DFT results

Ga2La3Ge4 (C2/m) by PET-MAD-S 1.6 (machine-learned potential) (remark: without LO-TO splitting) -> highest phonon wavenumber at q = 0 (without LO–TO splitting) 206 cm-1
CsAuSe2S (C2/c) by DFT-r2SCAN -> hole effective mass (harmonic mean over directions) 0.857 mₑ
AlNiMoTa (F-43m) by PET-OMat-S (machine-learned potential) -> B0 184 GPa
ordered W0.6875Mo0.3125 (Pm) by DFT-PBEsol -> density of states N(E) averaged over approximately EF ± 0.4 eV 0.541 states/eV per atom
Ga2Cu2S3Te (C2) by DFT-HSE06 -> calculated largest eigenvalue gap in the neighborhood of the Fermi level 1.821 eV, calculated electronic gap between occupied and empty levels 1.821 eV
V2CS (R-3m) by SevenNet-l3i5 (machine-learned potential) -> isotropic shear modulus μ (Hill approximation) 75.96 GPa, polycrystalline Young's modulus (Hill) 203.1 GPa, elastic stiffness constant C11 254.1 GPa, elastic stiffness constant C12 120.9 GPa, elastic stiffness constant C13 205.1 GPa, elastic stiffness constant C33 479.7 GPa
Bi2CaO4 (R-3m), freestanding sheet, 1 layer by DFT-HSE06 -> calculated electronic band gap 3.9 eV
LaIrGe2 (Cmcm), (001) surface, 8.7 Å film by GAM -> density of states N(E) averaged over approximately EF ± 0.2 eV 0.692 states/eV per atom
(10-10)-oriented Al2W3Ti3 surface (R32), 10.2 Å film by DFT-r2SCAN -> density of states N(E) averaged over approximately EF ± 0.2 eV 0.924 states/eV per atom
YPtAg (P21/m) by DFT-r2SCAN -> calculated electronic band gap 0.0 eV
(100)-oriented CuGd2O4 surface (I4/mmm), 3.9 Å film by DFT-r2SCAN -> net magnetic moment μ 2.1 Bohr magnetons per atom
(110)-oriented Ru3B surface (Cmcm), 8.0 Å film by PET-OMAD-S (machine-learned potential) -> specific surface energy 3.5 J m-2
(110)-oriented AuMg2Sr surface (Cmcm), 16.4 Å film by r²SCAN+SOC -> calculated electronic band gap 0.0 eV
(100)-oriented Al2TeSe4 surface (I4/m), 11.2 Å film by MGGAC -> CBM depth below vacuum 4.9 eV
Mg5SSe4 (Immm), (010) surface, 10.8 Å film by HLE17 -> CBM depth below vacuum 3.8 eV
CsSrCl3 (P4/mbm), (100) surface, 3.9 Å film by DFT-r2SCAN -> valence band maximum below the vacuum level 6.7 eV
SnTaSSe3 (P3m1), Cl replacing S (Cl_S), 1 in 4 by r²SCAN+D3(BJ) -> a-axis lattice constant 3.662 Å, c 12.31 Å, average bond length at the dopant site (3 nearest neighbors) 2.784 Å, per-atom volume change ΔV/V0 1.784 %
(11-20)-oriented CuPt2Co4 surface (R-3m), 6.5 Å film by DFT-r2SCAN (remark: doubtful: it includes the strain energy of another functional's geometry) -> specific surface energy 2.0 J m-2
BiCuSeTe, neutral Se-on-Te antisite (Se_Te) in a sheet, 32-atom cell by DFT-r2SCAN -> valence band maximum below the vacuum level 5.1 eV
1T-HfTe2, Mg replacing Hf (Mg_Hf), 11.1% Mg by optB88-vdW -> density of states N(E) averaged over approximately EF ± 0.4 eV 0.304 states/eV per atom
ordered InAs0.75Sb0.25 (P-4m2), neutral In-site vacancy (V_In) (next to 2 As and 2 Sb), 32-atom cell by DFT-PBEsol -> calculated electronic gap between occupied and empty levels 0.000 eV
(10-10)-oriented Hf6GeAs2 surface (P-62m), 18.7 Å film by DFT-r2SCAN -> vacuum work function 3.9 eV
(110)-oriented HfAs surface (Cmcm), 10.0 Å film by DFT-PBEsol -> specific surface energy 1.8 J m-2
CoNb3Ta5 (Imm2) by DFT-r2SCAN -> Nb–neighbour distance averaged over the 14 closest atoms 3.000 Å